Calculated properties

According to DFT (PBEsol), a neutral O vacancy (site 3 of 4) in CdZn3O4 in P3m1 (32-atom cell) has a mean radial shift ⟨Δr⟩ of the defect's first neighbours (negative if inward) of -0.147 Å and a largest displacement of a host atom of 0.328 Å.
According to DFT-LDA, a neutral Mg-on-Zn antisite in Mg2ZnO3 in P-3m1 (under +1.2% of biaxial strain in the (0001) plane ({111} on the underlying cubic axes), 24-atom cell) has a mean radial shift ⟨Δr⟩ of the defect's first neighbours (negative if inward) of -0.019 Å and a largest displacement of a host atom of 0.019 Å.
At the DFT (PBE) level, v_{V}⁰ in beta-manganese pyrovanadate in C2/m (33-atom cell) (remark: not the ground state) shows a mean radial shift ⟨Δr⟩ of the defect's first neighbours (negative if inward) of 0.297 Å and a largest displacement of a host atom of 0.992 Å.
According to PBE+D3(BJ), V_{O}⁰ in O1-nickel dioxide (27-atom cell) has a mean radial shift ⟨Δr⟩ of the defect's first neighbours (negative if inward) of -0.010 Å and a largest displacement of a host atom of 0.041 Å.
At the DFT (PBEsol) level, a neutral C-on-Si antisite (site 1 of 2) in Ge5Si2C in P3m1 (32-atom cell) shows a mean radial shift ⟨Δr⟩ of the defect's first neighbours (negative if inward) of -0.280 Å and a largest displacement of a host atom of 0.302 Å.
According to DFT (PBEsol), V_{Sr}⁰ in tetragonal strontium nickel molybdate (40-atom cell) has a mean radial shift ⟨Δr⟩ of the defect's first neighbours (negative if inward) of 0.053 Å and a largest displacement of a host atom of 0.170 Å.
At the DFT-LDA level, V_{S}⁰ (site 4 of 4) in triclinic ordered Si₀.₂₅Ge₀.₇₅SSe in P1 (36-atom cell) shows a mean radial shift ⟨Δr⟩ of the defect's first neighbours (negative if inward) of -0.320 Å and a largest displacement of a host atom of 0.572 Å.
At the rev-vdW-DF2 level, a neutral S vacancy (next to 3 Mo) in SnMoS4 in P-6m2 (24-atom cell) shows a mean radial shift ⟨Δr⟩ of the defect's first neighbours (negative if inward) of 0.026 Å and a largest displacement of a host atom of 0.123 Å.